Within revPBE, Ca3MnReS7 (I4mm) (remark: doubtful) is found to have a magnetic moment of 0.30 Bohr magnetons per atom.
Within PBEsol, Co3NiSi4 (R3) ((11-20) biaxial strain, ε∥ = +2%, ε⊥ = 0) is found to have an average nearest-neighbor distance ⟨dNN⟩ of 2.324 angstrom, a shortest center-to-vertex distance in the Co coordination polyhedron of 2.309 angstrom and a first-shell Co bond distance (max.) of 2.784 angstrom.
Within PBEsol, Pb2SSe (R-3m) is found to have a V/N of 27.0 A^3/atom.
Eu2Re3Os (P63/mmc) was studied in PBE+U, where its formation energy equals 0.33 eV/atom.